First-principles data

[r²SCAN] ferroelectric lithium tantalate, Be incorporated on the Ta sublattice (BeTa) (remark: this charge state isn't settled): Be site-projected magnetic moment inside the PAW augmentation sphere, defect charge +2 = 0.00 μ_B, Be site-projected magnetic moment inside the PAW augmentation sphere, defect charge 0 = -0.01 μ_B